## Sc2MnCuC [No. 123]
r2SCAN results
remark: not the ground state
computed band gap: 0.00 eV

## CaMgPH [No. 186]
HSE06 results
computed band gap: 1.97 eV

## Co2CuAl4 [No. 166]
MACE-MPA-0 (machine-learned potential) results
compression modulus: 142 GPa

## Pt3PdGe4 [No. 6], using the Pt3NiGe4 cell parameters
r2SCAN results
average nearest-neighbor distance ⟨dNN⟩: 2.464 Å
mean Pd-site bond distance (CN = 10): 2.704 Å

## TiW2Mo4Al [No. 160], R3m configuration, 50% heteroatomic pairs
optB88-vdW results
remark: doubtful: it includes the strain energy of another functional's geometry
energy relative to the R-3m ordering with 100% unlike pairs: 12.79 meV per atom

## Au3Mg [No. 139], +2% axial strain along [001] at fixed cross-section
HSE06 results
computed band gap: 0.00 eV

## NpPd2Si2 [No. 139], biaxially strained by +2.4% in the (110) plane
LDA results
remark: not the ground state
magnetization M: 0.74 μB per atom

## CrPt6Au [No. 123], spin-unpolarized
WC results
remark: doubtful: it includes the strain energy of another functional's geometry
energy relative to the FM-initialized state: 375.9 meV per Cr atom

## C6Cl2N2S4 [No. 14], biaxially strained by +2.4% in the (001) plane
optB88-vdW results
computed band gap: 0.99 eV

## CoZn6Pd [No. 123], external pressure of 10 GPa
r2SCAN results
lattice parameter along the a axis: 3.680 Å
cell length c: 7.319 Å
mass density: 9.341 g cm⁻³
average nearest-neighbor distance ⟨dNN⟩: 2.551 Å
minimum first-shell coordination distance d_min of Zn: 2.534 Å
longest Zn bond length in the first coordination shell: 2.657 Å

## InSbSeTe2 [No. 166], R-3m configuration, 0% heteroatomic pairs
rev-vdW-DF2 results
computed band gap: 0.00 eV

## Zr4Ti2NbBi [No. 38]
r²SCAN+SOC results
volume per atom: 21.2 Å³ per atom

## SrCa3Ir2Ag2N2 [No. 65]
r2SCAN results
volume per atom: 20.0 Å³ per atom

## USn3 [No. 123], biaxially strained by +4.5% in the (110) plane
PBEsol results
magnetization M: 0.00 μB per atom

## HfPd2In [P4/mmm]
r2SCAN results
volume per atom: 18.1 Å³ per atom

## Nb4CrOsB4 [No. 83]
PBEsol results
E_form: -0.67 eV atom⁻¹